Computed values

hexagonal Y$_3$ZnIn$_3$Ge$_2$ in P$\bar{6}$2m by r²SCAN -> volume-normalized absorption cross section of a small nanosphere in water (400–700 nm) 11 μm²/μm³, volume-normalized absorption cross section of a small nanosphere in water (700–1350 nm) 3.6 μm²/μm³